## Y5Ni2Pb (Cmcm)
DFT (r2SCAN) results
computed band gap Eg: 0.00 eV

## IrCsGe (P63/mmc), (11-23) surface
DFT (r2SCAN) results
specific surface energy: 0.53 J m⁻²

## gallium antimonate (GaSbO4) (P-421m)
optB86b-vdW results
volume: 11.1 Å³/atom

## IrCoNa2S4 (C2/m)
r²SCAN+rVV10 results
E_f: -0.85 eV/atom

## ZnTe (P doping 10^16.9/cm³, Cl doping 10^17/cm³, growth temp. 400°C, anion share 0.3)
VASP (PBEsol with hybrid band edges) results
common logarithm of the number of holes per cubic centimeter: 12.06
common logarithm of the compensating charge per cubic centimetre: 17

## sulvanite copper niobium selenide
r²SCAN+rVV10 results
E_f: -0.58 eV/atom

## MoTaS4 (Pmma), (100) surface
DFT (r2SCAN) results
ionisation energy: 6.24 eV

## PdBaSi3 (I4mm), (110) surface
DFT-PBE results
electron work function: 3.51 eV

## Os2W (P21/m)
DFT (r2SCAN) results
E_f: -0.01 eV/atom

## LaNiAl (P-62m), (11-21) surface, no spin
DFT (r2SCAN) results
specific surface energy: 1.11 J m⁻²

## CdSnO3 (Pnma)
DFT (r2SCAN) results
mass density: 7.65 g/cm³
energy relative to the most stable decomposition products: 9 meV/atom
cohesive energy (E_coh): 4.21 eV/atom
experiment: density 7.615 g/cm³ (perovskite type, X-ray cell volume)

## Si: silicon with 2 Pd and 1 H added, in charge state +1, structure ab8bb4
Our DFT code (PBEsol) results
net change in energy since the start: -0.42 eV

## ScTlO2 (Pmmn)
r²SCAN+rVV10 results
volume: 16.2 Å³/atom

## GaLu (Cmcm), (111) surface
DFT-PBE results
specific surface energy: 1.11 J m⁻²

## LaTeF (P63/mmc)
an optimally tuned hybrid (PBE-based) results
tuned short-range exact-exchange admixture: 34.0 %
spatial spread of the Wannier orbital on which the hybrid functional is tuned: 3.78 Å²

## strontium orthoborate (Sr3(BO3)2) (R-3c), neutral B vacancy defect, B-rich
DFT (r2SCAN) results
E_form: 9.71 eV

## SnGaSrH (P3m1)
r²SCAN, with faces that a learned potential relaxed and DFT didn't results
E_f (5 nm NP, from slabs relaxed by MLIP, not DFT): -0.408 eV/atom

## Co3Pa (Pm-3m), H in an interstitial position
DFT (r2SCAN) results
interstitial hydrogen binding energy: 0.08 eV
lattice volume expansion due to a single hydrogen interstitial: 1.0 Å³
H-induced change in net cell magnetic moment (one atom added): -0.73 μ_B

## cubic perovskite SrCoO3 (Pm-3m)
r²SCAN+U results
E_f: -1.86 eV/atom

## +0.3%-strained GaAs with germanium doping of 2×10¹³ cm⁻³
effective-mass theory with HSE06 parameters and dopant level results
dopant binding energy EB: 29.2 meV
rms radius r_rms: 3.41 nm

## Ga11As9Te2 (P3m1)
DFT (r2SCAN) results
mass density: 5.31 g/cm³
energy relative to the most stable decomposition products: 49 meV/atom
cohesive energy (E_coh): 3.20 eV/atom

## cubic tantalum(III) nitride, (100) surface
r²SCAN+rVV10 results
specific surface energy: 1.54 J m⁻²

## gallium oxide chloride (GaOCl) (Pca21)
r²SCAN+rVV10 results
net spin moment: 0.00 μB per atom

## aluminium tungstate (Al2W3O12) (Pbcn)
DFT (r2SCAN) results
computed band gap Eg: 5.02 eV

## Cs3MgP3H4O4 (P-1)
an optimally tuned hybrid (PBE-based, with a spin-orbit correction) results
computed direct–fundamental bandgap difference (optimally tuned hybrid functional): 0.00 eV

## dithallium oxide (Tl2O) (R-3m)
rev-vdW-DF2 results
mass density: 9.94 g/cm³
energy relative to the most stable decomposition products: -85 meV/atom
experiment: density 10.36 g/cm³ (rhombohedral)

## crystal of InAs with zinc doping of 10^19.38 per cm³, thermally annealed at 450 °C following 900 °C growth at anion share 0.8 under hydrogen at 10^−1 bar
Our DFT code (r²SCAN) results
common logarithm of the number of holes per cubic centimeter: 19.38
common logarithm of the compensating charge per cubic centimetre: 16.18
common logarithm of the solubility per cubic centimeter: 20.37
chemical potential excess over saturation: -0.469 eV

## rock-salt yttrium monobismuthide, (100) surface
r²SCAN+rVV10 results
electron work function: 4.00 eV

## Cd2Pd11Ba4H2 (R-3m)
DFT (r2SCAN) results
net spin moment: 0.00 μB per atom

## In2O3: In2O3 with 4 F added and 1 O removed, in charge state −1, structure cedeb5
Our DFT code (PBEsol) results
net change in energy since the start: 0.62 eV

## Cu2Ca3Li3P2 (R3m), (0001) surface
PET-MAD results
N2 dissociation TS energy from a machine-learning potential on structures it optimized: 1.17 eV
MLIP molecular adsorption energy of N2 (MLIP-relaxed structures): -0.49 eV
N2 dissociation final-state energy EFS (adjacent fragments, ML potential energies and geometries): -0.46 eV

## Y2HgSe4 (P-3m1)
r²SCAN+rVV10 results
mass density: 5.63 g/cm³
energy relative to the most stable decomposition products: 89 meV/atom
cohesive energy (E_coh): 4.44 eV/atom